Calculations on an O vacancy with added H near the interface of amorphous HfO2 on amorphous Al2O3 (0.9 Å into the amorphous HfO2 from interface 1) with TASK (remark: one site in one model; a metastable level in HSE06; the glass itself may hold the carrier; includes a wider rearrangement of the stack; the same calculation in HSE06 missed its lab check) yield a (+1/0) charge transition level above the a-HfO<sub>2</sub> VBM of 4.48 eV. Calculations on monoclinic (P21/c) HfO2 with Cr on 12.5% of the cation sites and compensating vacancies on 3.12% of the O sites (stress-free, one quasi-random Hf28Cr4O62 cell) with HSE06 on r2SCAN+rVV10 geometries (remark: not checked against measurements) yield a calculated band gap E<sub>g</sub> (counting any defect levels) of 3.5 eV. With BEEF-vdW on rev-vdW-DF2 geometries, we obtain for an ordered monolayer of the carboxylic acid C9H18O2 (R-COOH → RCOO* + ½ H2, R = octyl) on clean Re(0001) (5.08 molecules per nm², 1 per cell) (remark: not checked against measurements) a ΔE<sub>rxn</sub> per molecule (vs uncoated surface + gas, negative if favourable) of -1.65 eV and a Φ<sub>bare</sub> of 5.22 eV. Calculations on the nitrogen recoil atom in gallium nitride (GaN) in P6<sub>3</sub>mc, no. 186 (wurtzite structure, bonded to 4 Ga, 192-atom cell at 0 K, kicked along [-0.37 1 -0.63 0.32], 20° from pointing at a bonded neighbour, on a line that passes 0.7 Å from the Ga atom 1.8 Å ahead, one trajectory after a recoil of 29.7 eV) with r2SCAN molecular dynamics (remark: may depend on the k-points and the cell's size) yield a potential energy relative to the perfect crystal at 2.78 fs of 5.12 eV, a potential energy relative to the perfect crystal at 3.92 fs of 11.63 eV, a potential energy relative to the perfect crystal at 5.11 fs of 18.23 eV, a potential energy relative to the perfect crystal at 8.22 fs of 9.41 eV, a potential energy relative to the perfect crystal at 12.12 fs of 8.10 eV and a potential energy relative to the perfect crystal at 17.91 fs of 11.18 eV. Calculations on the reaction Si2H6 → SiH3* + SiH3* (dissociative adsorption) on clean Ta(110) (1.23 nm² cell) with r2SCAN+rVV10 (remark: not checked against measurements; other bonds change too) yield an energy change on going from the separated reactants to the product of -5.77 eV. Calculations on an O atom (bonded to 1 In and 3 Zn; 3.06 Å from the defect) at an O vacancy (charge +2; the missing O was bonded to 2 In and 2 Zn; nearest metals In at 2.4 Å, Zn at 2.5 Å, Zn at 2.7 Å, In at 2.8 Å and Zn at 2.9 Å) in amorphous In-Zn oxide (In:Zn = 1:2) with HSE06 on r2SCAN geometries (remark: such values missed their lab check; a learned potential made the glass; includes a lasting rearrangement of the glass) yield a ¹⁷O quadrupole coupling C_Q (eQV_zz/h) of -2.73 MHz. With collision-limit rate theory on PW6B95-D3(BJ)//ωB97X-D3(BJ), we obtain for the metathesis reaction TiH<sub>3</sub>Cl + AlH<sub>3</sub> → TiH<sub>4</sub> + AlH<sub>2</sub>Cl in the gas phase (remark: not checked against measurements; no saddle was found, and the real rate may be far lower; the pair may be trapped as a complex) a log10 of an upper limit on the rate constant (cm³ molecule⁻¹ s⁻¹) at 100 °C in the high-pressure limit of -16.9, a log10 of an upper limit on the rate constant (cm³ molecule⁻¹ s⁻¹) at 200 °C in the high-pressure limit of -15.2, a log10 of an upper limit on the rate constant (cm³ molecule⁻¹ s⁻¹) at 300 °C in the high-pressure limit of -14.2 and a log10 of an upper limit on the rate constant (cm³ molecule⁻¹ s⁻¹) at 400 °C in the high-pressure limit of -13.4. Calculations on the reaction CHC* → C2* + H* on Ru/Si-terminated CsCl-type RuSi(110) precovered with 14.4 Si per nm² (0.97 nm² cell) with RPBE//rev-vdW-DF2 (remark: the surface itself rearranges; the barrier may be too high, as the path starts above the reactants' lowest state) yield a transition-state energy relative to the separately adsorbed products of 1.28 eV. Calculations on the complex formed by an O vacancy defect and a Hf-on-Ga substitution in monoclinic gallium oxide (on the Ga site with 6 O neighbours at a mean 2.00 Å and the O site with 3 Ga neighbours at a mean 1.87 Å, net spin 1 μB at charge +2 and 0 μB at charge +1, in a metastable form at charge +2) with r2SCAN meta-GGA (remark: one charge is never the lowest (negative U); the pair isn't bound at some charges; this method missed its lab check) yield a (2+/1+) level relative to the valence band maximum of 0.67 eV and a (2+/1+) level's depth below the conduction band minimum of 2.35 eV. Calculations on titanium atoms randomly occupying aluminum lattice sites in aluminum (Al) in Fm-3m, no. 225 (5.8 per 100 lattice sites) with DFT (PBEsol) yield a Fermi-level DOS per atom of 0.45 states/(eV atom). Calculations on a Ga atom (bonded to 5 O; 3.30 Å from the defect) at an O vacancy (charge +2; the missing O was bonded to 1 In and 2 Ga; nearest metals Ga at 2.6 Å, In at 2.6 Å, Ga at 2.8 Å, Ga at 3.0 Å and Ga at 3.2 Å) in a-InGaZnO (In:Ga:Zn = 1:4:1) with LAK on r2SCAN geometries (remark: such values missed their lab check; a learned potential made the glass) yield a ⁷¹Ga QCC (C_Q) of 3.5 MHz. With DD-PBE0 on HSE06 geometries, we obtain for Mg on Si's site next to P on C's site in 4H-SiC in P63mc (4H polytype, charge +1, spin 1, on the quasi-cubic site of C and the quasi-cubic site of Si, about Cs symmetry, nucleus: Mg with 4 C at 2.02 to 2.44 Å and 1 P at 2.36 Å, part of the defect, 2.11 Å from the atom with the most spin) (remark: the isotropic part lacks core polarization) an isotropic HFCC of magnesium-25 of -2.07 MHz and a b(²⁵Mg) = (A∥ − a)/2 of -1.34 MHz. With DD-PBE0 on HSE06 geometries, we obtain for the complex formed by an interstitial H atom and a N-on-O substitution in rock-salt magnesium oxide (charge -1, spin 1/2, about Cs symmetry, nucleus: O with 1 H at 1.98 Å and 6 Mg at 2.05 to 2.19 Å, 1.98 Å from the atom with the most spin) (remark: this charge is never the stable one) a Fermi contact hyperfine coupling a<sub>iso</sub> of ¹⁷O of -71.8 MHz, an anisotropic ¹⁷O hyperfine coupling constant b (A∥ = a + 2b) of -15.3 MHz, a ¹⁷O quadrupolar coupling constant C<sub>Q</sub> of -0.09 MHz and a spin density integrated over the atom's Voronoi cell of 0.088 electrons. Calculations on the reaction Si-O + NH3 → Si-NH2 + H-O of one molecule with one Si-O bond in amorphous Zn2SiO4 (at one 1.6 Å bond picked for a low transition state, with the attacked Si bonded to 4 O, and the leaving O to 1 Si and 1 Zn at an angle of 109° to the bond) with r2SCAN on r2SCAN+rVV10 geometries (remark: not checked against measurements; a learned potential made the glass; other bonds change too; the search is unsure in glasses with a metal; includes a lasting rearrangement of the glass) yield a pre-reactive complex energy relative to the separated reactants (free molecule and empty glass) of -0.54 eV. Calculations on an ordered monolayer of the carboxylic acid C7H6O2 (R-COOH → RCOO* + H*, R = phenyl, H* on a surface anion) on bare rutile TiO<sub>2</sub>(110) (5.23 molecules per nm², 2 per cell) with optB88-vdW on rev-vdW-DF2 geometries (remark: this kind of calculation missed its lab check; sensitive to the slab's thickness; such changes were mostly too negative; not every molecule is bonded to the surface; protons moved, so the layer isn't quite the equation's product) yield a coating-induced work function change Δφ from the vacuum level shift under flat-band conditions of -2.46 eV. Calculations on the complex formed by a Cl-on-S substitution and a C-on-S substitution in 2H-molybdenum disulfide (2H polytype, at the measured lattice, charge +1, C3v symmetry, local vibrational mode: the highest of 2) with RPBE yield a harmonic vibrational frequency of 624 1/cm. Calculations on a regular O atom near the interface of SiO2 on 4H-SiC(1-100) (1.1 Å into the amorphous SiO2 from interface 1, total charge +1, reaction: H in a bond of the channel → H on the interface's O) with r2SCAN meta-GGA (remark: one path at one site in one model; only H's modes are counted; not checked against measurements) yield a ΔE<sub>ZPE</sub>‡ (forward, H) of -0.116 eV, a zero-point vibrational energy (ZPVE) correction to the forward barrier height, deuterium case of -0.082 eV, a zero-point shift of the backward barrier, protium of -0.148 eV, a ZPE correction to the reverse activation energy (D) of -0.104 eV, a zero-point vibrational energy (ZPVE) correction to the energy of reaction, with H of 0.031 eV and a ΔZPE of reaction for D of 0.022 eV. Calculations on an ordered monolayer of the aminosilane C12H29NSi (O-H* + R-SiMe2(NMe2) → O-SiMe2R* + HNMe2, R = octyl) on hydroxylated rutile SnO2(110), with 4.7 terminal OH and 4.7 bridging OH per nm² (3.11 molecules per nm², 2 per cell) with rev-vdW-DF2 (remark: this kind of calculation missed its lab check; sensitive to the slab's thickness; such tilts were far too large) yield an average tilt of the tails away from the perpendicular to the surface of 13 degrees. With G0W0@ωB97X-D3(BJ)//ωB97X-D3(BJ), we obtain for gaseous Al(OAc) (name: (acetato)aluminium) (remark: not checked against measurements) an E<sub>B</sub> of occupied level 8 (numbered from the HOMO, degenerate levels grouped) of 19.1 eV, an E<sub>B</sub> of occupied level 9 (numbered from the HOMO, degenerate levels grouped) of 24.9 eV, an E<sub>B</sub> of occupied level 10 (numbered from the HOMO, degenerate levels grouped) of 30.8 eV and an E<sub>B</sub> of occupied level 11 (numbered from the HOMO, degenerate levels grouped) of 34.1 eV. With HSE06 ΔSCF on r2SCAN geometries, we obtain for an O atom (of a hydroxyl; neighbours Ga at 1.99 Å (which has 6 O), In at 2.21 Å (5 O), In at 2.51 Å (6 O); H at 0.982 Å; 0.98 Å from the defect) at interstitial H (charge +1; as a hydroxyl; nearest metals Ga at 2.4 Å, In at 2.6 Å, In at 2.7 Å, Zn at 2.8 Å and In at 3.0 Å) in a-InGaZnO (In:Ga:Zn = 3:1:1) (remark: a learned potential made the glass; without the cell's charged background, about 0.2 eV higher per unit of positive charge) an O 1s BE shift vs. mean O BE of the defect-free film of 1.68 eV. Calculations on a Co atom (bonded to H, 4 C and Co, and to Rh of the surface) of intact adsorbed dicobalt hexacarbonyl tert-butylacetylene on clean Rh(111) (coverage 1.01 per nm²) with r2SCAN ΔSCF on r2SCAN+rVV10 geometries (remark: not checked against measurements; partly dissociated, with a bond stretched by over 18%; at best metastable, as a reacted form is lower; less sure for a transition metal in a compound) yield a core-level Co 2p3/2 binding-energy shift (relative to Co bonded to 5 C and Co in gaseous CCTBA, after adding the adsorbate-free surface's work function) of -2.95 eV, an initial-state part of the Co 2p3/2 shift (relative to Co bonded to 5 C and Co in gaseous CCTBA, after adding the adsorbate-free surface's work function) of -0.63 eV and a final-state (screening) part of the Co 2p3/2 shift (relative to Co bonded to 5 C and Co in gaseous CCTBA, after adding the adsorbate-free surface's work function) of -2.32 eV. Calculations on an O atom (neighbours Ga at 1.86 Å (which has 4 O), In at 2.11 Å (5 O), In at 2.11 Å (6 O); 2.78 Å from the defect) at an O vacancy (charge +2; the missing O was bonded to 3 In and 1 Ga; nearest metals In at 2.4 Å, Ga at 2.5 Å, In at 2.5 Å, In at 2.6 Å and Ga at 3.3 Å) in amorphous indium-gallium oxide (2:1 In:Ga) (1 eV broadening, energy scale calibrated to ZnO's measured peak) with r2SCAN with a full core hole (remark: not checked against measurements; a learned potential made the glass; includes a lasting rearrangement of the glass) yield an O K-edge absorption cross section at the 1st of 4 peaks of 1.04 Mb, a σ<sub>abs</sub> at O K-edge peak 2 of 4 of 0.71 Mb, a σ<sub>abs</sub> at the 3rd of 4 O K-edge peaks of 0.84 Mb and an oxygen K-edge X-ray absorption cross section at peak 4 of 4 of 0.54 Mb. With r2SCAN+rVV10//rev-vdW-DF2, we obtain for the reaction Cu(hfac)2(g) + 7 N2O(g) → Cu(s) + 5/2 CF4(g) + 7/2 CO2(g) + 4 CO(g) + 7 N2(g) + 2 HF(g) (hfac: hexafluoroacetylacetonate) (remark: this method missed its lab check, putting depositions too far uphill) an E<sub>elec</sub>(products) − E<sub>elec</sub>(reactants) of -15.46 eV, a reaction free energy at 200 °C with each gas at 1 bar of -24.31 eV, a reaction free energy at 300 °C with each gas at 1 bar of -25.99 eV and a reaction free energy at 400 °C with each gas at 1 bar of -27.66 eV. Calculations on the reaction CoO(iPr-amd)* → Co(iPr-amd)* + O* on Co(0001) (iPr-amd: N,N'-diisopropylacetamidinate) with harmonic transition-state theory on r2SCAN+rVV10//rev-vdW-DF2 (remark: the same calculation in rev-vdW-DF2 missed its lab check on barriers; the barrier may be far too high, as the path may not begin at the reactant's lowest pose) yield a log10 of the forward rate constant in s⁻¹ at 200 °C of 5.5, a log10 of the forward rate constant in s⁻¹ at 300 °C of 7.0, a log10 of the forward rate constant in s⁻¹ at 400 °C of 8.0 and a log10 of the site-normalized backward rate constant in s⁻¹ at unit coverages, 300 °C of 11.5.